Calculated properties

OH-terminated amorphous HfO2 (6.7 OH nm⁻²), reaction [C8H17S]* + HfCp(NMe2)3 → NMe2* + [C8H17S]Hf(C5H5)(NMe2)2 (HfCp(NMe2)3 = (cyclopentadienyl)tris(dimethylamido)hafnium) at a full inhibitor layer of 1-octanethiol (bound by OctSH + OH* → C8H17S* + H2O; 4.2 per nm²), less one molecule per cell,, 1.19 nm² cell by ωB97M-V//r²SCAN+rVV10 (remark: not checked against measurements; from a constrained structure, not a true saddle; one patch of a glass that a learned potential made) → E_TS − E(separated reactants) -0.02 eV, E_TS − E_IS, with the adsorbed state as initial state (IS) 1.08 eV
clean Ru(0001) surface, reaction [C4H9S]* + HfCp2Me2 → Me* + [C4H9S]Hf(C5H5)2Me (HfCp2Me2 = bis(cyclopentadienyl)dimethylhafnium) at a full inhibitor layer of butanethiol (bound by BuSH → C4H9S* + ½ H2; 5.7 per nm²), less one molecule per cell,, 1.57 nm² cell, gas at 10 Pa by transition-state theory on optB88-vdW//r²SCAN+rVV10 (remark: not checked against measurements; a higher saddle may lie on the way; from a constrained structure, not a true saddle; with estimated vibrations) → lg(k/s⁻¹) for the reaction starting from the adsorbed state, 250 °C -17.9
amorphous Si3N4 with 4.3 NH2 and 4.3 NH per nm², reaction [C8H17O3P]H* + Hf(NMe2)4 → [C8H17O3P]Hf(NMe2)3* + HNMe2 (Hf(NMe2)4 = tetrakis(dimethylamido)hafnium) at a full inhibitor layer of octylphosphonic acid (bound by OctPO3H2 + NH2* → PC8H18O3* + NH3; 4.3 per nm²), less one molecule per cell,, 1.16 nm² cell by rev-vdW-DF2//r²SCAN+rVV10 (remark: not checked against measurements; its edge-sharing tetrahedra may be unusually reactive; one patch of a glass that a learned potential made; the reference layer relaxed to a lower form; the slab has a lower form) → reaction energy before product desorption, relative to the separated reactants -0.01 eV, reaction energy from the separated reactants to the separated products 0.55 eV
OH-terminated amorphous SiO2 (4.1 OH nm⁻²), HfCl4 adsorbed on a full inhibitor layer of (dimethylamino)dimethyl(octyl)silane (bound by SiMe2(nOct)(NMe2) + H* → SiC10H23* + C2H7N; 2.8 per nm²), 1.45 nm² cell by transition-state theory on ωB97M-V//r²SCAN+rVV10 (remark: not checked against measurements; one patch of a glass that a learned potential made; the slab has a lower form; with estimated vibrations) → molecular desorption activation energy from the local Arrhenius slope at 250 °C 0.63 eV, log10[k_des,mol (s⁻¹)] at 150 °C 9.0, log10[k_des,mol (s⁻¹)] at 250 °C 10.4, log10[k_des,mol (s⁻¹)] at 350 °C 11.4
TiN(111) with a full monolayer of O at the next-layer N lattice sites and 1/3 ML H bonded to O, reaction Ru(C6H6)(chd) → Ru(C6H6)* + chd (Ru(C6H6)(chd) = (benzene)(1,3-cyclohexadiene)ruthenium), 0.93 nm² cell by optB88-vdW//r²SCAN+rVV10 (remark: not checked against measurements) → reaction energy from the separated reactants to the separated products 1.27 eV
(110)-oriented W with a (2×1) superstructure of O in threefold hollows (one O per two surface W atoms), tetrakis(dimethylamido)hafnium adsorbed on a full inhibitor layer of aniline (bound by aniline → C6H6N* + ½ H2; 3.5 per nm²), 1.70 nm² cell, gas at 10 Pa by transition-state theory on r²SCAN+rVV10 (remark: not checked against measurements; with estimated vibrations) → log10 θ_eq of the intact molecule at 250 °C, neglecting reactions -9.7
clean Cu(111) surface, reaction [C6H6N]* + SiH3(NSi2H6) → NSi2H6* + [C6H6N]SiH3 at a full inhibitor layer of aniline (bound by aniline → C6H6N* + ½ H2; 5.4 per nm²), 1.48 nm² cell by optB88-vdW//r²SCAN+rVV10 (remark: not checked against measurements; a surface atom is drawn up, over an unknown barrier; an inhibitor lifts off the surface, over an unknown barrier; from a constrained structure, not a true saddle) → E_TS − E(separated reactants) 1.79 eV, E_TS − E_IS, with the adsorbed state as initial state (IS) 2.28 eV
disordered RuO2 adlayer on Ru(0001) with surface OH coverage of 3.8 per nm² (model of native RuOx on Ru), reaction Ru(chd)(CO)3 → Ru(chd)(CO)2* + CO* (Ru(chd)(CO)3 = tricarbonyl(1,3-cyclohexadiene)ruthenium), 1.57 nm² cell by r²SCAN+rVV10 (remark: this method missed its lab check on barriers; one patch of a glass that a learned potential made) → E_TS − E(separated reactants) -0.20 eV
OH-terminated amorphous Al2O3 (7.2 OH nm⁻²), MoCl5 adsorbed on a full inhibitor layer of 2,2,6,6-tetramethyl-3,5-heptanedione (enol) (bound by Hthd + OH* → C11H19O2* + H2O; 1.8 per nm²), less one molecule per cell,, 1.11 nm² cell by optB88-vdW//r²SCAN+rVV10 (remark: not checked against measurements; energies may be too low, as the slab itself rearranged; one patch of a glass that a learned potential made; the slab has a lower form) → molecular adsorption energy (negative if bound) -2.21 eV
Si0.5Ge0.5(100)-2×1 surface with one hydrogen atom bonded to each end of every dimer, MoCl5 adsorbed, 1.22 nm² cell by transition-state theory on HSE06-D3(BJ)//r²SCAN+rVV10 (remark: not checked against measurements; one random arrangement of the alloy) → molecular desorption activation energy from the local Arrhenius slope at 250 °C 0.97 eV, log10[k_des,mol (s⁻¹)] at 150 °C 5.0, log10[k_des,mol (s⁻¹)] at 250 °C 7.2, log10[k_des,mol (s⁻¹)] at 350 °C 8.7, log10[k_des,mol (s⁻¹)] at 450 °C 9.8
clean Mo(110) surface, MoF6 adsorbed on a full inhibitor layer of bis(dimethylamino)dimethylsilane (bound by SiMe2(NMe2)2 → SiC6H17N2* + ½ H2; 2.0 per nm²), less one molecule per cell,, 1.54 nm² cell by transition-state theory on optB88-vdW//r²SCAN+rVV10 (remark: not checked against measurements; with estimated vibrations) → molecular desorption activation energy from the local Arrhenius slope at 400 °C 4.42 eV, log10[k_des,mol (s⁻¹)] at 250 °C -26.4, log10[k_des,mol (s⁻¹)] at 400 °C -16.9, log10[k_des,mol (s⁻¹)] at 550 °C -10.9
clean Co(0001) surface, tricarbonyl(cycloheptatriene)molybdenum adsorbed, 0.84 nm² cell by transition-state theory on optB88-vdW//r²SCAN+rVV10 (remark: not checked against measurements) → molecular desorption activation energy from the local Arrhenius slope at 250 °C 2.45 eV, log10[k_des,mol (s⁻¹)] at 150 °C -8.5, log10[k_des,mol (s⁻¹)] at 250 °C -2.9, log10[k_des,mol (s⁻¹)] at 350 °C 0.9, log10[k_des,mol (s⁻¹)] at 450 °C 3.6
θ-TaN(0001) terminated by a full layer of NH at the next N sites, reaction N-H* + MoO2Cl2 → N-MoOCl2(OH)*, 0.89 nm² cell by rev-vdW-DF2//r²SCAN+rVV10 (remark: r2SCAN+rVV10 missed its lab check on barriers; its electronic state is in doubt) → E_TS − E(separated reactants) 0.38 eV
amorphous MoO3 surface bearing 4.1 OH groups per square nanometer, a model of the native oxide on Mo metal, reaction O-[C3H9Si]* + Ru(EtCp)2 → O-Ru(EtCp)* + [C3H9Si]EtCp (Ru(EtCp)2 = bis(ethylcyclopentadienyl)ruthenium) at a full inhibitor layer of (dimethylamino)trimethylsilane (bound by SiMe3(NMe2) + H* → SiC3H9* + C2H7N; 2.7 per nm²), less one molecule per cell,, 1.46 nm² cell, gas at 10 Pa by transition-state theory on optB88-vdW//r²SCAN+rVV10 (remark: not checked against measurements; a lower path may exist; a structure isn't fully relaxed; from a constrained structure, not a true saddle; its electronic state is in doubt; one patch of a glass that a learned potential made; the final products' energy is unknown; with estimated vibrations) → common logarithm of the net per-site reaction rate in s⁻¹ at 150 °C, competition from other reactions ignored -56.8, common logarithm of the net per-site reaction rate in s⁻¹ at 250 °C, competition from other reactions ignored -44.1, common logarithm of the net per-site reaction rate in s⁻¹ at 350 °C, competition from other reactions ignored -37.1
amorphous TiO2 at 4.1 OH·nm⁻² bearing the O-Mo(PhEt)(PhEt·H)* species left when Mo(PhEt)2 reacts with O-H* and the H goes onto one ethylbenzene ring, H2 adsorbed, 1.46 nm² cell, gas at 10 Pa by transition-state theory on rev-vdW-DF2//r²SCAN+rVV10 (remark: not checked against measurements; one patch of a glass that a learned potential made; the precursor's own reaction is doubtful) → log10 θ_eq of the intact molecule at 250 °C, neglecting reactions -7.0
wurtzite CoO(0001) with 5.7 bridging OH per nm² (a model of cobalt's native oxide), carrying the product of O-H* + Mo(NtBu)2(NMe2)2 → O-Mo(NtBu)2(NMe2)* + HNMe2, H2 adsorbed, 1.40 nm² cell, gas at 10 Pa by transition-state theory on HSE06-D3(BJ)//r²SCAN+rVV10 (remark: not checked against measurements; the reference surface relaxed to a lower form) → log10 θ_eq of the intact molecule at 250 °C, neglecting reactions -7.2
4H-SiC(0001) surface with one OH group bonded to each topmost Si, bis(ethylbenzene)molybdenum adsorbed, 0.98 nm² cell by HSE06-D3(BJ)//r²SCAN+rVV10 (remark: not checked against measurements; an electron probably moves on adsorption; on the hexagonally stacked one of this polytype's two terraces) → molecular adsorption energy (negative if bound) -0.95 eV
hydroxylated wurtzite ZnO(0001), with 5.6 bridging OH per nm², tricarbonyl(trimethylenemethane)ruthenium adsorbed on a full inhibitor layer of (dimethylamino)trimethylsilane (bound by SiMe3(NMe2) + H* → SiC3H9* + C2H7N; 2.8 per nm²), less one molecule per cell,, 1.44 nm² cell by transition-state theory on r²SCAN+rVV10 (remark: not checked against measurements; the polar slab has an unscreened field; with estimated vibrations) → molecular desorption activation energy from the local Arrhenius slope at 250 °C 0.74 eV, log10 A (s⁻¹), molecular desorption, 250 °C 17.6, log10[k_des,mol (s⁻¹)] at 150 °C 8.7, log10[k_des,mol (s⁻¹)] at 250 °C 10.4, log10[k_des,mol (s⁻¹)] at 350 °C 11.5
clean Pt(111) surface, reaction Ru(acac)2(CO)2 → Ru(acac)(CO)2* + acac* (Ru(acac)2(CO)2 = bis(acetylacetonato)dicarbonylruthenium), 1.67 nm² cell by rev-vdW-DF2//r²SCAN+rVV10 (remark: r2SCAN+rVV10 missed its lab check on barriers; a higher saddle may lie on the way; its electronic state is in doubt; the adsorbed molecule has a nearly broken bond; the saddle may be that of another motion) → E_TS − E_IS, with the adsorbed state as initial state (IS) 0.99 eV